Simulation summary

Compound, Case, Method, Remark, Result
amorphous In-Zn-O with In:Zn = 5:1, "In atom (bonded to 5 O; to 7 O without the defect; 2.49 Å from the defect) at an O vacancy with one H 3.4 Å away (charge -1; as H on metal; the missing O was bonded to 3 In and 1 Zn; the metals nearest to the vacant site are In at 1.7 Å, In at 2.0 Å, In at 2.4 Å, In at 2.5 Å and Zn at 3.7 Å)", HSE06 on r2SCAN geometries, "such values missed their lab check, which had only other elements; a learned potential made the glass; the structure isn't a minimum in HSE06; it may ionize in a larger cell; metals trap two of the electrons, and in HSE06 such forms are almost never as stable as charge +1", ¹¹⁵In NMR quadrupolar coupling parameter C_Q -240 MHz
amorphous In-Zn-O with In:Zn = 2:1, "In atom (bonded to 6 O at 2.11 to 2.55 Å), defect-free, quenched sample 3", r2SCAN with semicore states, "such values missed their lab check, which had only other elements; a learned potential made the glass", ¹¹⁵In NMR quadrupolar coupling parameter C_Q -235 MHz
amorphous In-Ga-O with In:Ga = 2:1, "In atom (with a share of the trapped electrons; neighbours O at 2.10, 2.21, 2.24, 2.29 and 2.37 Å; nearest metal Ga at 3.10 Å; 2.06 Å from the defect) at an O vacancy (charge 0; the missing O was bonded to 2 In and 1 Ga; nearest metals In at 1.9 Å, In at 2.1 Å, Ga at 2.2 Å, In at 3.6 Å and In at 3.6 Å)", HSE06 on r2SCAN geometries, "such values missed their lab check, which had only other elements; a learned potential made the glass; it may ionize in a larger cell; the sign means little, as η is near 1", ¹¹⁵In NMR quadrupolar coupling parameter C_Q -129 MHz; EFG tensor asymmetry 0.96